Simulation summary

O/Al(100) at a coverage of 6.3 atoms/nm², recoil ejection of O from the surface, O knocked outward at 0° to the surface normal, no atom higher, 3 O-Al bonds to the substrate, 1.27 nm² supercell at 0 K | r2SCAN molecular dynamics (remark: not checked against measurements) | est. post-escape outward K.E. of O (recoil energy 11.14 eV): 0.91 eV | est. post-escape outward K.E. of O (recoil energy 12.58 eV): 2.73 eV